DFT results

KZnH2F (Pnma) | HSE06 | calculated min. direct gap 4.93 eV
SnSbP (Pbam) | HSE06 | calculated band gap 0.94 eV
perovskite lanthanum tungsten nitride, (11-20) surface | r²SCAN | specific surface energy 1.43 J/m2
CsCl-type GaCo | r²SCAN | mass per unit volume 9.17 g cm⁻³ | energy above the convex hull of competing phases -10 meV/atom | cohesive energy E_c 3.97 eV atom⁻¹ | electronic density of states at the Fermi level N(E_F) 0.31 per eV per atom
La4COBr2 (No. 164) | r²SCAN | average volume per atom 24.0 Å3/atom
strontium cadmium oxide (SrCdO2) (No. 62) | r²SCAN | mass per unit volume 6.37 g cm⁻³ | energy above the convex hull of competing phases -8 meV/atom | cohesive energy E_c 4.25 eV atom⁻¹
AgSb2As (P4mm) | r2SCAN, from the Fermi surface | mean plasma energy ħω_p 5.93 eV
Ti2N2BrF (P4mm) | r2SCAN+rVV10 | net spin moment 0.00 Bohr magnetons per atom
intermetallic BaBi (No. 189) | r2SCAN+rVV10 | average volume per atom 44.9 Å3/atom
niobium vanadium oxide (Nb2V4O9) (No. 165), gap: HSE06, wavelength: 633, thickness: 200 | r2SCAN+U with independent particles and HSE06's gap | spread of the absorption onset energy E_onset between polarisations 0.08 eV | absorption coefficient at 633 nm 34.68 per μm | theoretical maximum solar cell efficiency for a film 200 nm thick 29.9 % | independent-particle electronic dielectric constant 9.69
strontium tantalum oxide (Sr3Ta2O8) (No. 88) | r²SCAN | heat of formation -3.24 eV atom⁻¹
alpha-tricalcium dinitride | r²SCAN | mass per unit volume 2.66 g cm⁻³ | energy above the convex hull of competing phases -63 meV/atom | cohesive energy E_c 4.12 eV atom⁻¹; vs experimental value: density = 2.63 g/cm³ (cubic, X-ray)